First-principles data

* zirconium germanide Zr2Ge in I4/mcm: HSE06 hybrid DFT calculated band gap 0.00 eV